{"compound": "activated complex through which MoBr4 and Al(CH3)3 exchange ligands in the gas phase to form Mo(CH3)Br3 and Al(CH3)2Br", "system": "2-step triplet route, step 2", "method": "ωB97X-V", "distance between the Al and Br atoms that become bonded in the reaction [Å]": 2.38, "Al–Br Mayer BO (bond made in the reaction)": 0.70}